RhPdO2 [R-3m] was studied in HISS, where its density of states within about 0.2 eV of the Fermi level equals 0.080 states/eV per atom.

Within HSE03+SOC, the (100) surface of Y2Pt2Bi [P4/mbm] (11.8 Å film) is found to have a work function of 3.3 eV.

TiMo2TaS8 [P-6m2] was studied in rVV10, where its lattice constant a equals 3.289 Å and its lattice constant c equals 24.58 Å.

Within DFT-HSE06, the (11-20) surface of Ti2C (dititanium carbide) [P-3m1] (9.1 Å thin film) is found to have a computed band gap of 0.0 eV.

IrRh2CoAl4 [R-3m] was studied in DFT (LDA), where its density of states within about 0.2 eV of the Fermi level equals 0.398 states/eV per atom.

Within SOGGA, the (100) surface of Nb6WPt [I4/mmm] (9.2 Å film) is found to have a work function of 4.4 eV.

Within DFT-PBEsol, a neutral Hf-on-Sb antisite (Hf(Sb)) in Hf6VSb2 [P31m] (relative to the pure elements, supercell of 27 atoms) is found to have a formation energy of 2.9 eV.

A neutral Ca interstitial (Ca(i)) in Ca3STe2 [P-3m1] (supercell of 24 atoms) was studied in DFT-PBEsol, where its largest shift of a host atom equals 0.432 Å.

A neutral Ge-on-Se antisite in La5GeSe4 [I4/m] (30-atom cell) was studied in HISS, where its density of states within about 0.4 eV of the Fermi level equals 0.326 states/eV per atom.

The (100) surface of SrPd2GaSn [P4/nmm] (4.6 Å thin film) was studied in DFT-r2SCAN, where its work function equals 3.5 eV.

Within r2SCAN+SOC, the (101) surface of Mg5Au4Ge [P4/mmm] (9.5 Å thin film) is found to have a work function of 3.8 eV.

Within DFT-HSE06, a neutral Ag-on-In antisite (Ag(In)) in Mg9AgIn2 [P4/mmm] (relative to the pure elements, supercell of 48 atoms) (remark: doubtful: it includes the strain energy of another functional's geometry) is found to have a formation energy of 0.1 eV.

Within DFT-r2SCAN, an O dopant on a N site (O(N)) (site 1 of 3) in TaNb6C2N5 [P-6m2] (20% O doping) is found to have a lattice constant a of 2.974 Å, a lattice constant c of 20.25 Å, a mean distance from the doped site to its 6 nearest neighbours of 2.296 Å and a change in volume per atom of 0.496 %.

A Ta dopant on a Ti site (Ta(Ti)) (site 3 of 3) in Li2Ti3O7 (lithium trititanate) [P21/m] (substituted fraction x = 1/12) was studied in optB88-vdW (remark: doubtful), where its net spin moment of the cell equals 0.334 μB and its largest spin moment on one atom equals 0.076 μB.

PdPtSe4 [P21/c] was studied in DFT-PBEsol, where its density equals 8.876 g/cm³, its mean distance to the nearest neighbour equals 2.535 Å, its lattice constant a equals 6.142 Å, its lattice constant b equals 6.133 Å, its lattice constant c equals 6.132 Å and its β of the conventional cell equals 90.61 °.

The (11-20) surface of IrPd5 [P-6m2] (6.8 Å film) was studied in DFT-HSE06, where its work function equals 4.9 eV.

The (110) surface of NiAu4Zn3 [P4/mmm] (8.8 Å thin film) was studied in DFT-r2SCAN, where its work function equals 4.9 eV.

Within DFT-r2SCAN, rock-salt zirconium(III) nitride [Fm-3m] is found to have a density of states within about 0.4 eV of the Fermi level of 0.314 states/eV per atom.

A Br dopant on a Te site (Br(Te)) in Ti5Te4 [I4/m] (substituted fraction x = 1/12) was studied in DFT-r2SCAN, where its lattice constant a equals 10.16 Å, its lattice constant c equals 3.737 Å, its mean distance from the doped site to its 6 nearest neighbours equals 2.741 Å and its change in volume per atom equals -1.187 %.

A neutral Zr vacancy (V(Zr)) in Zr6AuSn [Pm-3] (relative to the pure elements, supercell of 32 atoms) was studied in r2SCAN+SOC (remark: doubtful: it includes the strain energy of another functional's geometry), where its formation energy equals 2.5 eV.

The (100) surface of FePtNi2 [I-4m2] (7.3 Å thin film) was studied in DFT-r2SCAN, where its surface energy equals 2.4 J/m2.

Within BEEF-vdW, a neutral Cd vacancy (V(Cd)) in Cs2CaCd2S4 [C2/m] (supercell of 36 atoms) (remark: doubtful: the moment doesn't fit the electron count, so bands are partly filled on this k-mesh) is found to have a net spin moment of the cell of 1.474 μB and a largest spin moment on one atom of 0.407 μB.

Within r2SCAN+SOC, the (110) surface of NbW4Mo [Amm2] (7.8 Å thin film) is found to have a work function of 4.2 eV.

CoFePtNi [P2/m] was studied in PET-OMat-S (machine-learned potential), where its volume equals 13 Å³/atom.